r2SCAN+rVV10 gives ordered PbS0.5Se0.5 (Amm2, #38) an E_f of -0.66 eV/atom. DFT (PBEsol) gives ordered Ta0.5Nb0.5C (Imm2, #44) a wavenumber of the lowest-lying optical phonon at the Brillouin zone centre (negative if imaginary) of 124.3 1/cm. DFT (PBEsol) predicts that Al2NAs (Pm, #6) has an average volume per atom of 15.8 Å³ per atom. DFT (PBEsol) predicts that Lu2Zr2O7 pyrochlore has a bulk modulus K of 179 GPa. PBE+U predicts that Sr2Lu2Mn4O11 (Cmmm, #65) has a max. atomic spin moment ms of 3.830 μB. AM05 predicts that ScAlAs2 (P3m1, #156) (under 4 GPa) has a calculated band-gap energy of 1.44 eV. PBE+D3(BJ) predicts that Mo3VS7Se (Cm, #8) (applied [001]–[010] shear of +2.25%) (remark: doubtful) has a DOS near EF (about ±0.4 eV) of 0.257 states/eV per atom. optB88-vdW predicts that SnSi2Ge3 (Imm2) (-0.5% uniaxial strain along [001]) has a strain energy of 0.153 meV per atom and a tension-positive uniaxial stress of -0.410 GPa. rev-vdW-DF2 gives LiAuSb (P4/nmm, #129) an average volume per atom of 23.0 Å³ per atom. r2SCANh gives ordered Ga0.75Al0.25As (P1, #1) (Cm site ordering, fraction of unlike pairs = 42%) (remark: doubtful: it includes the strain energy of another functional's geometry) a ΔE vs. Pm order of -0.002 meV per atom. DFT (PBEsol) predicts that Ga3Al2Sb5 (R3m) has an a of 4.340 angstrom, a lattice parameter c of 53.10 angstrom, a D_calc of 5.015 g cm⁻³, an average nearest-neighbor distance ⟨dNN⟩ of 2.652 angstrom, a shortest Sb–neighbor distance in the first coordination shell of 2.644 angstrom and a distance from antimony to the furthest atom in its first coordination sphere of 2.671 angstrom. DFT (PBE) predicts that MgCNi3 (Pm-3m, #221) has an average volume per atom of 11.1 Å³ per atom. DFT (PBEsol) gives HfZrNbN3 (P-3m1, #164) (ε_biax = +3% in the (0001) plane, all other strains zero) a DOS near EF (about ±0.4 eV) of 0.374 states/eV per atom, a strain energy of 38.67 meV per atom and a direction-averaged in-plane stress σip (positive for tension) of 17.69 GPa. DFT (PBEsol) predicts that a two-dimensional crystal of Bi2InSbTe6 has a calculated Eg (direct) of 0.887 eV. DFT (PBE) gives rock-salt CdTe a D(EF) of 0.542 states/eV per atom, an average vF of 4.648 10⁵ m/s, a G_Hill of 18.22 GPa, a VRH-averaged elastic modulus E of 48.41 GPa, a second-order elastic constant C11 of 82.28 GPa and a second-order elastic constant C12 of 29.35 GPa. As measured, CdTe (F-43m) has a shear modulus of 14.2 GPa. As measured, CdTe (cubic, F-43m) has a Young's modulus of 36.52 GPa. DFT (PBE) gives ordered Zr0.8Ti0.2N (R-3m, #166) a DOS near EF (about ±0.2 eV) of 0.349 states/eV per atom.